Simulation summary

Task: estimate the PBEsol result for TiRuIrAl (space group P4mm) (-1% uniaxial strain along [110]).
Answer: minimum optical phonon frequency ω_min at the Γ point (imaginary modes negative) 142.3 cm^-1

Q: What does PBEsol give for tetragonal SnSe2 (space group P42/mnm, No. 136)?
A: The minimum optical phonon frequency ω_min at the Γ point (imaginary modes negative) is -78.34 cm^-1.

Q: What does MACE-MPA-0 (machine-learned potential) give for orthorhombic Cr4CN3 (space group Pmmm, No. 47)?
A: The minimum optical phonon frequency ω_min at the Γ point (imaginary modes negative) is -129.2 cm^-1.

Task: estimate the PBEsol result for orthorhombic ordered Sc0.5Al0.5YN2 (space group Cmmm, No. 65).
Answer: minimum optical phonon frequency ω_min at the Γ point (imaginary modes negative) -214.1 cm^-1

Q: What does MACE-MPA-0 (machine-learned potential) give for tetragonal PtCoSi4 (space group I41/amd, No. 141)?
A: The minimum optical phonon frequency ω_min at the Γ point (imaginary modes negative) is 86.65 cm^-1.

Task: estimate the LDA result for rutile SnO2 (space group P42/mnm, No. 136) (ε_[001] = -1.5%, uniaxial).
Answer: minimum optical phonon frequency ω_min at the Γ point (imaginary modes negative) 51.06 cm^-1

Q: What does PET-OMat-S (machine-learned potential) give for monoclinic AlGa5Sb6 (space group Cm, No. 8)?
A: The minimum optical phonon frequency ω_min at the Γ point (imaginary modes negative) is 42.35 cm^-1.

Task: estimate the PBEsol result for tetragonal PtIr (space group P4/mmm, No. 123).
Answer: minimum optical phonon frequency ω_min at the Γ point (imaginary modes negative) 141.5 cm^-1

Q: What does SevenNet-0 (machine-learned potential) give for BaPbRu2O6 (space group Imm2)?
A: The minimum optical phonon frequency ω_min at the Γ point (imaginary modes negative) is 49.09 cm^-1.

Q: What does r²SCAN give for rhombohedral Y2La4O9 (space group R3, No. 146)?
A: The minimum optical phonon frequency ω_min at the Γ point (imaginary modes negative) is 87.11 cm^-1.

Q: What does SevenNet-0 (machine-learned potential) give for Co3Fe (space group C2/m)?
A: The minimum optical phonon frequency ω_min at the Γ point (imaginary modes negative) is 110.7 cm^-1.

Q: What does PET-OMat-S (machine-learned potential) give for trigonal In6PAs4Sb (space group P3m1, No. 156)?
A: The minimum optical phonon frequency ω_min at the Γ point (imaginary modes negative) is 24.84 cm^-1.

Task: estimate the PBEsol result for orthorhombic GeZrO4 (space group Cmmm, No. 65) (ε_[010] = +2%, uniaxial).
Answer: minimum optical phonon frequency ω_min at the Γ point (imaginary modes negative) 133.0 cm^-1, average high-frequency dielectric constant 4.955 and direction-averaged n(0) 2.226

Q: What does PET-OMat-S (machine-learned potential) give for cubic ordered InP0.25As0.75 (space group P-43m, No. 215)?
A: The minimum optical phonon frequency ω_min at the Γ point (imaginary modes negative) is 54.61 cm^-1.

Q: What does PBE give for cubic BaTiO3 (space group Pm-3m) (+2% biaxial strain in the (001) plane, other dimensions held)?
A: The minimum optical phonon frequency ω_min at the Γ point (imaginary modes negative) is -320.1 cm^-1.

Q: What does PBEsol give for trigonal PbSi3C4 (space group P3m1, No. 156)?
A: The minimum optical phonon frequency ω_min at the Γ point (imaginary modes negative) is 86.25 cm^-1.